Computed values

cubic SnKCsCl<sub>6</sub> in No. 216, (110) surface, 3.7 Å thick layer by GGA-PBE → specific surface energy 0.09 J/m²